First-principles data

| crystal | space group | functional | result |
|---|---|---|---|
| Sn3GeS6Se2 | C2/m | LDA | average distance between Sn and its 6 nearest neighbours 2.581 Å; average distance between Ge and its 6 nearest neighbours 2.463 Å |
| Ca<sub>2</sub>HfSnO<sub>6</sub> | P2<sub>1</sub>/c | LDA | average distance between Sn and its 6 nearest neighbours 2.055 Å; average distance between Hf and its 6 nearest neighbours 2.052 Å |
| SnGeSi<sub>2</sub>O<sub>8</sub> | Pm | GGA-PBEsol | average distance between Sn and its 6 nearest neighbours 2.025 Å; average distance between Ge and its 6 nearest neighbours 1.893 Å |
| Cs<sub>2</sub>SnPbI<sub>6</sub> | Pmn2<sub>1</sub> | GGA-PBE | average distance between Sn and its 6 nearest neighbours 3.248 Å |
| monoclinic Pb3ZrHfSnO9 | Cm | GGA-PBEsol | average distance between Sn and its 6 nearest neighbours 2.067 Å; average distance between Hf and its 6 nearest neighbours 2.081 Å |
| Nb2SnWS4Se4 | Pmm2 | PBE+D3(BJ) | average distance between Sn and its 6 nearest neighbours 2.611 Å |
| SnGeBi<sub>2</sub>Sb<sub>2</sub>Te<sub>8</sub> | C2/m | rev-vdW-DF2 | average distance between Sn and its 6 nearest neighbours 3.143 Å; average distance between Ge and its 6 nearest neighbours 3.028 Å |
| Na<sub>4</sub>Zn<sub>2</sub>SnGeO<sub>8</sub> | P-1 | GGA-PBE | average distance between Sn and its 6 nearest neighbours 2.115 Å |